compound; case; functional; remark; result
α-quartz SiO2(0001) with a geminal silanol density of 9.7 nm⁻²; "etch step (*O)SiF3 + H(g) → *O• + SiHF3(g) (H• breaking the last Si-O back bond, from the Si side; once the site has reacted with 1 HF), A_cell = 1.44 nm²"; HSE06-D3(BJ)//r2SCAN+rVV10 with a ωB97M-V cluster correction; not checked against measurements; "initial-state adsorption energy Ead (negative for binding) 0.01 eV; ΔE (separated reactants → separated products) 2.12 eV; adsorbed product complex energy with respect to the isolated reactants 1.71 eV; desorption energy E_des of the volatile product 0.41 eV"
Ge(111), with one H on each top Ge atom; "etch step (*Ge)GeF3 + H2O(g) → *GeH + GeF3(OH)(g) (H2O breaking the last Ge-Ge back bond; once the site has reacted with 2 HF), 1.25 nm² cell"; r2SCAN+rVV10; not checked against measurements; initial-state adsorption energy Ead (negative for binding) -0.33 eV
mono-Cl-terminated Si(111), one Cl per top-layer Si; etch step (*Si)3SiCl + Br(g) → (*Si)2SiBrCl + *Si• (Br• breaking the Si-Si back bond), 1.15 nm² slab cell; HSE06-D3(BJ)//r2SCAN+rVV10; "not checked against measurements; without the halogen atom's spin-orbit coupling"; "binding energy of the reactant on the surface before reaction (negative if bound) -0.19 eV; reaction energy with the separated reactants as the zero of energy 0.36 eV"